InAlBSb3 (space group Cm); HISS; volume: 27 Å³ per atom
In2Ga5Sb7 (space group R3m); DFT (LDA) (remark: doubtful: it includes the strain energy of another functional's geometry); formation energy: -0.1 eV per atom